Computed values

1. amorphous-phase InGaZnO4, Ga atom (neighbours O at 1.85, 1.85 and 1.87 Å; H at 1.59 Å; nearest metal Ga at 3.03 Å; 1.59 Å from the defect) at an O vacancy holding two H (charge 0; as two H on metals; the missing O was bonded to 1 In and 2 Ga; nearest metals Ga at 2.0 Å, Ga at 2.0 Å, In at 2.4 Å, Zn at 2.9 Å and Zn at 3.0 Å): r2SCAN (remark: not checked against measurements; a learned potential made the glass; with the core hole its sign may differ) Ga 1s BE shift (initial state only) vs. mean Ga BE of the defect-free film 0.32 eV, initial-state contribution to the Ga 1s binding energy shift, referenced to the same atom with no defect present 0.09 eV